Calculated properties

A surface W atom (bonded to 10 W, and to 2 Cl of the adsorbate; 0.1 Å above the adsorbate-free surface's top heavy atom) beside the adsorbed product of the step WCl4* → WCl3* + Cl* (earlier: WCl5 dissociates at its bond to Cl) on adsorbate-free W(110) (surface concentration Γ = 0.88 nm⁻²) was studied in RPBE ΔSCF on r²SCAN+rVV10 geometries (remark: its lab check passed, but had no case like this; the product may have lower forms), where its W 4f7/2 core-level binding energy (CLBE, Fermi-level reference, aligned to one measured peak) equals 31.40 eV and its W 4f7/2 core-level shift with respect to the substrate line equals 0.01 eV.